Calculated properties

SnCuO2 (P4/nmm), (100) surface, 3.8 Å film | PET-OMAD-S (machine-learned potential) | surface energy: 0.4 J/m^2
MnP-type WP (001), 12.5 Å film | vdW-DF-cx (remark: doubtful: it includes the strain energy of another functional's geometry) | surface energy: 2.7 J/m^2